Computed values

* hydroxylated (101) face of α-cristobalite SiO2 with 4.9 OH nm⁻² present as single silanols, band of the rock of CH3 bonded to N (the 2nd highest in wavenumber of 3 such; 3 modes per cell) at the reacting site after the step La-O-H* + Hf(NMe2)4 → La-O-Hf(NMe2)3* + HNMe2 (earlier: LaCp3 binds at O-H and loses Cp as CpH, then H2O replaces the grafted group's Cp with OH, releasing CpH (twice)), 1.6 nm² cell: rev-vdW-DF2 (remark: not checked against measurements; other bonds also changed, which the equation doesn't show; the product may have lower forms) IIR per cell (E ⊥ surface) 4.0 km/mol